Calculated properties

magnesium dicarbide in #136, (110) face, d_slab = 13.9 Å | MGGAC | electron affinity: 3.8 eV
Zr4SiC2 in #63, B_C, site fraction 1/8 | hybrid DFT (HSE06) (remark: doubtful: it includes the strain energy of another functional's geometry) | substitution energy: 0.9 eV
Cu8In3Sn in #8, V_In× (next to 12 Cu and 4 In), 36-site supercell | DFT-PBEsol | density of states within about 0.4 eV of the Fermi level: 0.304 states/eV per atom
PdSn2 in #225, Pd_Sn×, 24-site supercell | PBEsol+DMFT | largest lasting moment of a d shell in the paramagnet: 0.018 μB | largest instantaneous moment of a d shell: 0.714 μB
calcium digermanide in #164, Sr_Ca (7-fold site), site fraction 1/12 | DFT-PBEsol | density of states within about 0.4 eV of the Fermi level: 0.229 states/eV per atom
Pt6AuIn in #123, Ag_Pt (next to 4 Au and 8 Pt), site fraction 1/24 | hybrid DFT (HSE06) (remark: doubtful: it includes the strain energy of another functional's geometry) | substitution energy: 0.2 eV
cerous bromide in #176, (0001) face, d_slab = 12.9 Å | hybrid DFT (HSE06) | electron affinity: 3.0 eV
Mg2Ta4Se3S5 in Pm | hybrid DFT (HSE06) | calculated band gap: 0.7 eV
RuPdSi4 in #166, Al_Si (4-fold site), with 25% aluminum | DFT (r2SCAN) | density of states within about 0.4 eV of the Fermi level: 0.458 states/eV per atom
Pt4NiAu in #123 | DFT-PBEsol | volume: 15 Å³ per atom
BaMn2Bi2 in #139 | PBEsol+DMFT (remark: not the ground state) | largest lasting moment of a d shell in the paramagnet: 3.934 μB | largest instantaneous moment of a d shell: 4.007 μB
ScAgH4Cr2O10 in #2, V_O× (site 3 of 5), 36-site supercell | HLE17 | net spin moment of the cell: 2 μB
calcium metaborate in #1, V_O× (site 4 of 4), 28-site supercell | hybrid DFT (HSE06) | mean outward shift of the defect site's first shell of neighbours: -0.231 Å | largest shift of a host atom: 0.724 Å
M-YTaO4 in C2/c, Ce substituting for Y, 1 in 4 | DFT (r2SCAN) | net spin moment of the cell: 1 μB | largest spin moment on one atom: 0.915 μB
BaSrCu2Ge6 in Amm2 | DFT-PBEsol | bulk modulus: 71 GPa
Ba2HfTaO6 in Fm-3m, Cs substituting for Ba, 1 in 8 | OFR2 (remark: doubtful: it includes the strain energy of another functional's geometry) | substitution energy: 1.4 eV